Computed values

1. aminated m-HfO2(001) carrying 3.8 μ2-NH2 and 3.8 μ2-OH per nm², band of the bend of NH bonded to two Hf and Si (mixed with the Si-N stretch of NH bonded to two Hf and Si; rock of CH3 bonded to Si; the lower in wavenumber of 2 such; 2 modes per cell) at the reacting site after the step N-H* + SiMe3(NMe2) → N-SiMe3* + HNMe2, 1.1 nm² cell: r2SCAN+rVV10 (remark: the product may have lower forms) band composition (share of the assigned motion) 54 %
2. α-cristobalite SiO2(101) with 4.9 single silanols per nm², band of the symmetric Ga-O stretch of OH bonded to Ga (mixed with the Ga-O stretch of O bonded to Ga and Si; one mode per cell) at the reacting site before the step Ga-O-H* + HfCl4 → Ga-O-HfCl3* + HCl (earlier: GaMe3 binds at O-H and loses Me as CH4, then H2O replaces the grafted group's Me with OH, releasing CH4 (twice)), 1.6 nm² cell: r2SCAN+rVV10 (remark: less sure, as it couples to atoms that were held) band composition (share of the assigned motion) 48 %
3. amorphous InGaZnO4 with 6.9 OH per nm², band of the twist of CH2 bonded to C and N (mixed with the wag of CH2 bonded to C and N; the higher in wavenumber of 2 such; one mode per cell) at the reacting site before the step O-H* + O-SiH2(NEt2)* → (O)2SiH2* + HNEt2 (earlier: SiH2(NEt2)2 binds at O-H and loses NEt2 as HNEt2), 1.2 nm² cell: r2SCAN+rVV10 (remark: one small patch, and a learned potential made the glass) band composition (share of the assigned motion) 54 %
4. TiN(111) (1 ML NH on the next-layer N sites), band of the skeletal bend at Mo bonded to Cl, N and two O (one mode per cell) at the reacting site after the step N-H* + MoO2Cl2 → N-MoO2Cl* + HCl, 0.9 nm² cell: r2SCAN+rVV10 (remark: an idealized termination; the product may have lower forms) band composition (share of the assigned motion) 76 %